compound; space group; method; dip position in the reflection spectrum [nm]; dip reflectivity R_dip [%]
VWFe; P4/nmm; DFT (r2SCAN); 630; 55
La2ScAg3Sn4; P-4m2; DFT (r2SCAN); 720; 50
Cu5Au6Zn; P2/m; DFT (r2SCAN); 400; 44
Cs3Ag2CaCl9; P-3m1; r2SCAN+rVV10; 500; 0.0
Sr2CuRhO6; I4/m; DFT (r2SCAN); 470; 13
La2TiRh4Si3; P-4m2; DFT (r2SCAN); 630; 45
C15 YIr2; Fd-3m; DFT (r2SCAN); 740; 62
Sr2Ag4GeSb3; P-4m2; r2SCAN+rVV10; 530; 36
CuZnSb2; Amm2; DFT (r2SCAN); 400; 43
L21 PrAu2In; -; DFT (r2SCAN); 400; 41
Ti6CN; P-31c; DFT (r2SCAN); 390; 43
YScS; P3m1; DFT (r2SCAN); 680; 38
Sc2Pd4GaSn; R-3m; DFT (r2SCAN); 510; 31
Rb4AuBr7; C2/m; r2SCAN+rVV10; 420; 7
HfPd3In2; Cmmm; DFT (r2SCAN); 420; 40
BaCu3In3; Pmmn; DFT (r2SCAN); 550; 53